Computed values

| Formula | Space group | Case | Method | Remark | Result |
|---|---|---|---|---|---|
| TiO2 in the anatase structure with Ti-site substitution of 1 Si per 8 f.u. | - | (001) film at -2% biaxial strain, space group P-42m, the ideal anatase cell's axes a ≤ b, single domain at 0 K and fixed strain | DFT (PBEsol) | the same calculation in r2SCAN+rVV10 missed its lab check | mean static dielectric constant ε_0 30.5; out-of-plane ε(0) 25.8; static dielectric constant along a 32.9; total (electronic + ionic) dielectric constant along b 32.9; static dielectric constant along c 25.8 |
| Rh(CO)* → Rh* + CO* on the Rh(211) surface | - | - | harmonic transition-state theory on r2SCAN+rVV10//rev-vdW-DF2 | the same calculation in rev-vdW-DF2 missed its lab check on barriers; the slab's lower magnetic state isn't used | log10(k_f/s⁻¹) at 200 °C 10.4; log10(k_f/s⁻¹) at 300 °C 10.9; log10(k_f/s⁻¹) at 400 °C 11.2; common logarithm of the rate constant of the back reaction in s⁻¹ per site, at 300 °C and unit coverages 10.4 |
| bare Mo(110) surface | - | ordered monolayer of the carboxylic acid C11H5F17O2 (R-COOH → RCOO* + ½ H2, R = 1H,1H,2H,2H-perfluorodecyl), 2.38 molecules per nm², 1 per cell | rev-vdW-DF2 | this kind of calculation missed its lab check; such tilts were far too large; a carboxylate has bent over, and binds through its carbon too | θ_tilt of the chains (vs surface normal) 54 deg |
| aqueous [MoO2Cl2(OH)(H2O)]⁻ ion | - | distorted octahedral, singlet | B3LYP-D4/C-PCM with no outer waters | - | minimum bond length r_min(Mo–Cl) 2.429 Å; longest bonded Mo–Cl distance 2.594 Å; shortest bond length from Mo to oxo 1.700 Å; longest bond length from Mo to oxo 1.705 Å; d(Mo–OH) 1.927 Å; Mo–O(water) bond distance 2.435 Å |
| bixbyite indium oxide | - | V_In defect, on the In site with 6 O neighbours at a mean 2.18 Å, net spin 1 μB at charge -2 and 0 μB at charge -3, in a metastable form at charge -2 | r2SCAN meta-GGA | one charge is never the lowest (negative U); such values missed their lab check | relaxation energy in charge state -2, from the equilibrium geometry of charge state -3 0.35 eV; dimensionless Huang–Rhys coupling constant S for the defect relaxing in charge state -2 from its charge -3 geometry 7.5; energy of the effective phonon mode at charge -2, 1D configuration coordinate for the -2/-3 transition 30 meV; relaxation energy in charge state -3, from the equilibrium geometry of charge state -2 0.41 eV; dimensionless Huang–Rhys coupling constant S for the defect relaxing in charge state -3 from its charge -2 geometry 8.6; energy of the effective phonon mode at charge -3, 1D configuration coordinate for the -2/-3 transition 34 meV |
| aluminum nitride | - | Au_Al defect | DD-RSH-CAM | spin-orbit coupling matters here, and is left out; less sure for a partly filled d or f shell | E(-/2-) - E_VBM 3.30 eV; E_CBM - E(-/2-) 3.10 eV |
| ScAl7N8 | Cm | Ta on Al's site, an ordered alloy, on the 2a site with 4 N neighbours at a mean 1.91 Å | DD-RSH-CAM | - | nearest-neighbour Ta–N distance, charge state -1 2.07 Å; Ta dopant offset from the lattice site at q = -1 0.14 Å; nearest-neighbour Ta–N distance, charge state -2 1.93 Å; Ta dopant offset from the lattice site at q = -2 0.38 Å |
| IrAl | Pm-3m | randomly distributed Ir_Al substitutional defects, 11.8 per 100 lattice sites, or 24% of the Al sites, atoms at rest, averaged over directions | LDA + Kubo-Greenwood on PBEsol geometries | not checked against measurements; spin-orbit coupling, which is left out, would probably raise it; a cell changed shape, which a film might not allow | residual electrical resistivity 187 μΩ·cm; concentration-normalised residual resistivity of the defects 16 μΩ cm per % of sites |
| the reaction Ta(NH3)F4* → Ta(NH3)F3* + F* on N-terminated ε-TaN(10-11) | - | - | RPBE//rev-vdW-DF2 | the barrier may be too low, as DFT didn't follow the whole path | activation energy from the adsorbed reactant 0.07 eV |
| amorphous SiO2 with 4.1 OH groups/nm² | - | Si atom (in C7H9O2Si; bonded to 2 O and C, and to O of the surface) of the adsorbed product of the step O-SiPh(OMe)2* + H2O → O-SiPh(OH)(OMe)* + MeOH (earlier: SiPh(OMe)3 binds at O-H and loses OMe as MeOH), coverage 0.69 per nm² | r2SCAN+rVV10 | one small patch, and a learned potential made the glass; the surface is metastable, as it has a lower form; the product may have lower forms | distance from Si to its nearest bonded O neighbour 1.62 Å; longest Si–O bond 1.65 Å; silicon–carbon bond length 1.83 Å; distance from adsorbate Si to the bonded surface O atom 1.65 Å; height h above the top non-H atom of the adsorbate-free slab 0.7 Å |
| hydroxylated w-ZnO(10-10) with terminal OH, bridging OH and H2O coverages of 3.0, 3.0 and 3.0 nm⁻² respectively | - | band of the Zn-O stretch of OH2 bonded to Zn (mixed with the skeletal bend at Zn bonded to four O; 4 modes per cell), 1.3 nm² cell | rev-vdW-DF2 | - | average length of the stretching bonds 2.036 Å |
| Ga2O3 (amorphous) | - | Ga atom (bonded to 5 O; 3.34 Å from the defect) at an O vacancy (charge 0; the missing O was bonded to 3 Ga; nearest metals Ga at 1.3 Å, Ga at 1.7 Å, Ga at 2.4 Å, Ga at 3.3 Å and Ga at 3.7 Å) | r2SCAN meta-GGA | such values missed their lab check; a learned potential made the glass | C_Q (e²qQ/h) of ⁷¹Ga 12.1 MHz; EFG asymmetry parameter η 0.02 |
| the reaction SiHI3* → SiI3* + H* on Co/Si-terminated CoSi(100) | - | - | rev-vdW-DF2 | not checked against measurements; an adsorbate has partly split | reaction energy E_rxn, non-interacting separate adsorbates -0.04 eV |
| dissociation of adsorbed SiCl2(CH3)2 into adsorbed SiCl(CH3)2 and Cl on Ni(111) | - | - | harmonic transition-state theory on optB88-vdW//rev-vdW-DF2 | the same calculation in rev-vdW-DF2 missed its lab check on barriers; further bonds break past the saddle | log10(k_f/s⁻¹) at 200 °C 6.4; log10(k_f/s⁻¹) at 300 °C 7.4; log10(k_f/s⁻¹) at 400 °C 8.1; common logarithm of the rate constant of the back reaction in s⁻¹ per site, at 300 °C and unit coverages -1.1; log10 of the reaction probability per gas-surface collision at 300 °C -3.3 |
| borosilicate glass with 4 B per 15 Si and one extra Li atom | - | charge +1, mean over cells' lowest sites | r2SCAN meta-GGA | this method missed its lab check; the glass is a bond-switching model | nearest-neighbour distance from Li 1.94 Å |
| isolated system of one neutral phosphorus atom and one neutral nickel atom | - | lowest electronic state found, spin-unrestricted | scalar-relativistic r2SCAN | - | net number of unpaired electrons at 1.2 Å 3; net number of unpaired electrons at 1.3 Å 3; net number of unpaired electrons at 1.4 Å 1; net number of unpaired electrons at 1.5 Å 1; net number of unpaired electrons at 1.6 Å 1; net number of unpaired electrons at 1.8 Å 1 |